Calculated properties

orthorhombic SnPbSi (Imm2, no. 44)
functional: LDA
volume: 29.1 Å³/atom

orthorhombic KCuS (Cmcm, no. 63)
functional: HSE03
remark: without LO-TO splitting
maximum zone-center phonon frequency (no LO-TO splitting): 408 cm-1

orthorhombic ScPdCu$_2$Ni$_2$ (Imm2, no. 44)
functional: HSE06
ΔH$_f$: -0.36 eV atom⁻¹

orthorhombic ordered Cs$_2$ZnSn$_{0.5}$Si$_{0.5}$ (Amm2, no. 38)
functional: LC-ωPBE+SOC
volume: 40.1 Å³/atom